Ir2InB2 (No. 139), (103) facet; DFT-r2SCAN; surface energy σ 1.3 J m⁻²
L12 CoPt3, (221) facet; DFT-r2SCAN; surface energy σ 2.0 J m⁻²
Ti2VPd (P4/mmm), (101) surface; DFT-r2SCAN; surface energy σ 2.1 J m⁻²
HoRh3Si7 (No. 167), (10-11) facet; r2SCAN+rVV10; surface energy σ 1.9 J m⁻²
Hf2NiAl3 (No. 166), (11-20) facet; DFT-r2SCAN; surface energy σ 2.1 J m⁻²
Ti5AlSb2 (No. 140), (101) facet; DFT-r2SCAN; surface energy σ 1.7 J m⁻²
RbSr2BiO5 (No. 71), (100) facet; r2SCAN+rVV10; surface energy σ 0.9 J m⁻²
TmCuTe2 (No. 156), (11-20) facet; DFT-r2SCAN; surface energy σ 0.5 J m⁻²